Computed values

r2SCAN with HSE06 band edges gives H in an interstitial position in Zn4V2O9 (space group P21, no. 4) (in the growth that favours it most) a formation energy at the VBM for charge state +1 of -1.96 eV, a formation energy at the VBM for charge state 0 of 1.05 eV and a formation energy at the VBM for charge state -1 of 5.46 eV. DFT-HSE06 gives the (010) facet of Ga3BN4 (space group Cm, no. 8) (outermost layer Ga3BN4, subsurface Ga3BN4, from the bulk band edges) an IP of 5.9 eV. DFT-HSE06 gives the (210) facet of Ba2MgSeO6 (space group Fm-3m, no. 225) (outermost layer a half layer of Ba2O2, subsurface O, from the bulk band edges) an IP of 5.6 eV. DFT-r2SCAN gives the (001) facet of GdTiO3 (space group Pnma, no. 62) (outermost layer 2 O, subsurface O) a m_loc of the uppermost Gd sites of 6.87 μ_B and a m_loc of the uppermost Ti sites of 0.26 μ_B. DD-RSH-CAM predicts that interstitial Ga in β-Ga2Se3 (space group Cc) (remark: further charges may be stable) has a (3+/+) transition level above the valence band of 1.29 eV, a (3+/+) transition level below the conduction band of 1.23 eV, a (+/-) transition level above the valence band of 2.35 eV and a (+/-) transition level below the conduction band of 0.17 eV. DFT-r2SCAN gives the (001) facet of ScPd2Sn2 (space group Pmmn, no. 59) (outermost layer a half layer of Sn, subsurface Pd) a mean of the two principal surface stresses (tension positive) of 1.8 N/m. DFT-r2SCAN predicts that a disordered solid solution of NbCrAlC (space group P63/mmc, no. 194) has a mixing enthalpy ΔH_mix of 65.6 meV atom⁻¹, an Ω (regular solution model) of 0.525 eV per shared site, a crystal density of 5.79 g/cc and an excess volume over the linear Vegard interpolation between end members of 2.7 %. r2SCAN with HSE06 band edges predicts that a Cl substitutional on O in schafarzikite-type MgSb2O4 (site 8h at 0.13 0.4 0, in the growth that favours it most) (remark: further charges may be stable) has a formation energy at the VBM for charge state +1 of -0.93 eV and a formation energy at the VBM for charge state -1 of 5.10 eV.